{"formula": "InGa2Al3As2P4", "sg": "Cm", "xc": "DFT (LDA)", "electron effective mass [m_e]": 0.18}
{"formula": "InGaAl2O6", "sg": "Cm", "xc": "DFT (LDA)", "electron effective mass [m_e]": 0.30}
{"formula": "In5Ga3Al2Sb10", "sg": "Pm", "xc": "DFT-r2SCAN", "remark": "doubtful: the gap is so narrow that the bands may be inverted", "electron effective mass [m_e]": 0.02}
{"formula": "rhombohedral GeSb2Se4", "sg": "R3m", "xc": "rev-vdW-DF2", "remark": "doubtful: the gap is so narrow that the bands may be inverted", "electron effective mass [m_e]": 0.17}
{"formula": "CaPbSnHfO6", "sg": "Pmm2", "xc": "DFT-PBE", "electron effective mass [m_e]": 0.61}
{"formula": "monoclinic Hf3S4Se2", "sg": "Cm", "xc": "DFT-r2SCAN", "remark": "doubtful", "electron effective mass [m_e]": 0.55}
{"formula": "rhombohedral ordered Hf0.5Zr0.5NiSn", "sg": "R3m", "xc": "DFT (LDA)", "electron effective mass [m_e]": 0.50}
{"formula": "stannite CZGS", "sg": "I-42m", "xc": "DFT-PBEsol", "electron effective mass [m_e]": 0.10}
{"formula": "Ge4S2SeTe", "sg": "Pm", "case": "sheet, 2 layers", "xc": "DFT (LDA)", "electron effective mass [m_e]": 0.19}
{"formula": "rhombohedral BiSbSe2Te", "sg": "R3m", "xc": "PBE+D3(BJ)", "electron effective mass [m_e]": 0.12}
{"formula": "rhombohedral ordered CdIn1.5Al0.5O4", "sg": "R-3m", "xc": "optB88-vdW", "electron effective mass [m_e]": 0.19}
{"formula": "MgCdSeS", "sg": "Cm", "xc": "DFT (LDA)", "electron effective mass [m_e]": 0.14}
{"formula": "MgGeBr6", "sg": "R3", "xc": "PBEsol+D3(BJ)", "electron effective mass [m_e]": 0.55}
{"formula": "monoclinic ordered Cd0.25Zn0.75O", "sg": "Cm", "xc": "WC", "remark": "doubtful: the gap is so narrow that the bands may be inverted", "electron effective mass [m_e]": 0.07}
{"formula": "triclinic ordered Rb0.5K0.5HInBP2O9", "sg": "P1", "xc": "LAK", "electron effective mass [m_e]": 0.55}
{"formula": "HfSnGeSiO8", "sg": "Pmmm", "xc": "DFT-PBEsol", "electron effective mass [m_e]": 0.31}
{"formula": "orthorhombic Sn3ZnO4", "sg": "Pmm2", "case": "2D sheet, 1 layer", "xc": "r²SCAN+D3(BJ)", "remark": "doubtful", "electron effective mass [m_e]": 0.90}
{"formula": "Sc5InN6", "sg": "C2/m", "xc": "rSCAN", "electron effective mass [m_e]": 0.31}
{"formula": "orthorhombic ordered Mg0.2Cd0.8S0.2Se0.8", "sg": "Imm2", "xc": "DFT-PBEsol", "electron effective mass [m_e]": 0.09}
{"formula": "2H-MoTe2", "sg": "P63/mmc", "case": "sheet, 1 layer", "xc": "GLLB-SC", "electron effective mass [m_e]": 0.56}
{"formula": "Al2PAs", "sg": "R3m", "xc": "RPBE", "electron effective mass [m_e]": 0.33}
{"formula": "monoclinic TiSiN2O", "sg": "P21", "xc": "r²SCAN+D3(BJ)-ATM", "remark": "doubtful", "electron effective mass [m_e]": 4.48}
{"formula": "MgSiO3", "sg": "C2/m", "xc": "WC", "electron effective mass [m_e]": 0.38}
{"formula": "rhombohedral ordered In0.5Ga0.5S", "sg": "R3m", "case": "2D sheet, 2 layers", "xc": "SCAN", "electron effective mass [m_e]": 0.22}
{"formula": "Sn2SSe3", "sg": "Pc", "xc": "TPSS", "remark": "doubtful", "electron effective mass [m_e]": 0.34}
{"formula": "rhombohedral ordered YAl0.5Ga0.5O3", "sg": "R-3", "xc": "PW91", "electron effective mass [m_e]": 0.57}
{"formula": "trigonal Al5GaN6", "sg": "P31m", "xc": "DFT (LDA)", "electron effective mass [m_e]": 0.33}
{"formula": "monoclinic ordered ZnSn0.5Si0.5N2", "sg": "Pc", "xc": "DFT-PBE", "electron effective mass [m_e]": 0.19}
{"formula": "2H-tungsten telluride", "xc": "r²SCAN+rVV10", "electron effective mass [m_e]": 0.43}
{"formula": "SnGeTe3", "sg": "P21/c", "xc": "optB88-vdW", "remark": "doubtful: the gap is so narrow that the bands may be inverted", "electron effective mass [m_e]": 0.32}
{"formula": "Mo2SeTe3", "sg": "Pmm2", "xc": "LDA+SOC", "electron effective mass [m_e]": 0.58}
{"formula": "tetragonal Cs2PtClF5", "sg": "I4mm", "xc": "DFT-r2SCAN", "electron effective mass [m_e]": 1.79}